Calculated properties

compound & case & method & remark & result \\
\hline
bare Mo(110) & ordered monolayer of the sulfonic acid C18H38O3S (R-SO3H → RSO3* + ½ H2, R = octadecyl), 3.58 molecules per nm², 1 per cell & optB88-vdW on rev-vdW-DF2 geometries & not checked against measurements & reaction energy per molecule relative to the uncoated surface and gas-phase molecules (negative = favorable) -4.62 eV \\
bare Cu(111) & ordered monolayer of the phosphonic acid C2H7O3P (R-PO(OH)2 → RPO3H* + ½ H2, R = ethyl), 4.55 molecules per nm², 1 per cell & optB88-vdW on rev-vdW-DF2 geometries & not checked against measurements & reaction energy per molecule relative to the uncoated surface and gas-phase molecules (negative = favorable) -1.66 eV \\
clean (-111) surface of monoclinic HfO$_{2}$ & ordered monolayer of the sulfonic acid C4H10O3S (R-SO3H → RSO3* + H*, R = butyl, H* on a surface anion), 4.58 molecules/nm², 2 per cell & r2SCAN+rVV10 on rev-vdW-DF2 geometries & not checked against measurements & reaction energy per molecule relative to the uncoated surface and gas-phase molecules (negative = favorable) -2.91 eV \\
bare α-Al2O3(0001) & ordered monolayer of the phosphonic acid C4H11O3P (R-PO(OH)2 → RPO3H* + H*, R = butyl, H* on a surface anion), 3.41 molecules per nm², 2 per cell & BEEF-vdW on rev-vdW-DF2 geometries & not checked against measurements; protons moved, so the layer isn't quite the equation's product; includes a rearrangement of the surface & reaction energy per molecule relative to the uncoated surface and gas-phase molecules (negative = favorable) -3.32 eV \\
clean Ru(0001) & ordered monolayer of the sulfonic acid C18H38O3S (R-SO3H → RSO3* + ½ H2, R = octadecyl), 3.97 molecules/nm², 1 per cell & optB88-vdW on rev-vdW-DF2 geometries & not checked against measurements & reaction energy per molecule relative to the uncoated surface and gas-phase molecules (negative = favorable) -3.94 eV \\
unfunctionalized TiN(100) & ordered monolayer of the alkyne C14H26 (R-C≡CH → RCC* + ½ H2, R = dodecyl), 4.48 molecules/nm², 2 per cell & BEEF-vdW on rev-vdW-DF2 geometries & not checked against measurements & reaction energy per molecule relative to the uncoated surface and gas-phase molecules (negative = favorable) -1.09 eV; φ (uncoated substrate) 3.14 eV \\
clean W(110) & ordered monolayer of the thiol C2H6S (R-SH → RS* + ½ H2, R = ethyl), 4.04 molecules/nm², 2 per cell & BEEF-vdW on rev-vdW-DF2 geometries & not checked against measurements & reaction energy per molecule relative to the uncoated surface and gas-phase molecules (negative = favorable) -2.17 eV; φ (uncoated substrate) 5.07 eV \\
unfunctionalized Cu$_{2}$O(111) & ordered monolayer of the sulfonic acid C6H6O3S (R-SO3H → RSO3* + H*, R = phenyl, H* on a surface anion), 4.84 molecules/nm², 3 per cell & rev-vdW-DF2 & not checked against measurements; a non-stoichiometric surface may be more stable; not every molecule is bonded to the surface; protons moved, so the layer isn't quite the equation's product; includes a rearrangement of the surface & reaction energy per molecule relative to the uncoated surface and gas-phase molecules (negative = favorable) -1.75 eV; area-normalised energy of reaction between the uncoated substrate and the vapour (negative when exothermic) -8.5 eV/nm² \\